Simulation summary

RPBE gives C diffusion along the Σ17 (530)[001] symmetric tilt grain boundary in bcc Mo (remark: the same calculation in r2SCAN missed its lab check) a segregation energy from the Mo lattice interior, most stable bulk site as reference (negative = stable segregation) of -2.02 eV.